Relaxed structures from a DFT study of the aqueous oxidation of the Ga-P bond of Ga(OH)2(H2O)-PH2 (a cluster model of GaP) by H2O2; no further explicit waters, multistep oxidation

They can include metastable forms and fragments. Learned potentials proposed many of the starting structures.

The reactants' complex (1 Ga, 8 H, 5 O and 1 P atoms, singlet), relaxed in B3LYP-D4 in a continuum of water:
15
pbc="F F F"
O -0.329 -1.334 -1.924
Ga 0.043 0.227 -1.004
O 1.46 -0.288 0.104
O -1.391 0.244 0.447
P -0.089 2.322 -2.02
O 0.709 -1.925 1.983
O -0.499 -1.297 2.454
H -0.898 -1.172 -2.69
H 1.931 0.475 0.472
H -2.278 -0.029 0.157
H -1.142 -0.337 1.22
H 1.127 2.155 -2.739
H 0.524 2.992 -0.926
H 1.028 -1.283 1.261
H -0.197 -0.752 3.204

An intermediate (1 Ga, 8 H, 5 O and 1 P atoms, singlet), relaxed in B3LYP-D4 in a continuum of water:
15
pbc="F F F"
O -0.278 0.884 1.756
Ga 0.168 0.916 -0.036
O -1.387 -0.119 -0.804
O -1.05 -2.498 0.185
P 0.407 2.851 -1.31
O 1.603 -0.325 -0.209
O 1.455 -1.472 0.678
H -0.835 1.639 1.996
H -1.398 -0.16 -1.775
H -1.569 -2.654 0.989
H -0.145 -2.261 0.497
H 1.057 2.173 -2.379
H 1.619 3.229 -0.669
H 1.728 -1.128 1.547
H -1.374 -1.076 -0.466

An intermediate (1 Ga, 8 H, 5 O and 1 P atoms, singlet), relaxed in B3LYP-D4 in a continuum of water:
15
pbc="F F F"
O 0.662 0.267 1.568
Ga -0.25 -0.645 0.238
O -0.817 -2.299 0.811
O 0.894 -0.609 -1.227
P -2.193 0.675 -0.408
O 2.594 1.578 0.292
O 3.18 0.4 -0.312
H 1.886 1.186 0.884
H -1.326 -2.762 0.128
H 0.898 -1.444 -1.718
H 0.084 0.695 2.217
H -3.118 0.929 0.619
H -2.982 0.1 -1.418
H -1.904 1.954 -0.911
H 2.392 -0.025 -0.764

An intermediate (1 Ga, 8 H, 5 O and 1 P atoms, singlet), relaxed in B3LYP-D4 in a continuum of water:
15
pbc="F F F"
O 0.885 -1.48 -2.126
Ga 0.406 0.872 0.491
O 0.554 1.09 -1.343
O 0.873 2.393 1.405
P -1.821 0.049 0.989
O 0.721 -1.816 0.576
O 1.467 -0.618 0.952
H 0.768 -0.503 -1.987
H -0.149 1.638 -1.723
H 0.844 -1.848 -0.41
H 0.777 2.277 2.363
H -1.909 -0.713 2.165
H -2.812 1.029 1.164
H -2.369 -0.792 0.007
H 1.764 -1.576 -2.523

An intermediate (1 Ga, 8 H, 5 O and 1 P atoms, singlet), relaxed in B3LYP-D4 in a continuum of water:
15
pbc="F F F"
O 1.2 0.589 2.292
Ga -0.516 -0.652 -0.505
O -1.978 0.503 -0.451
O -0.355 -1.327 1.219
P 0.102 -1.865 -2.384
O -0.033 2.26 -0.314
O 0.747 1.051 -0.203
H 0.716 1.165 2.905
H -2.46 0.526 -1.292
H 0.071 -2.198 1.225
H 0.608 -0.196 2.137
H 1.433 -2.048 -1.918
H 0.409 -0.695 -3.133
H -0.955 1.866 -0.366
H 1.011 1.022 0.785

The products' complex (1 Ga, 8 H, 5 O and 1 P atoms, singlet), relaxed in B3LYP-D4 in a continuum of water:
15
pbc="F F F"
O -0.085 2.289 0.259
Ga 0.893 0.892 -0.428
O 1.725 1.395 -1.982
O 1.864 -0.029 0.846
P -1.997 -0.327 -0.618
O -0.505 -0.377 -0.95
O 0.24 -1.853 2.068
H -0.157 2.235 1.223
H 2.306 0.699 -2.321
H 0.842 -1.214 1.61
H 2.658 -0.442 0.474
H -2.672 0.719 -1.262
H -2.256 -0.176 0.751
H -2.621 -1.514 -1.018
H -0.235 -2.295 1.349
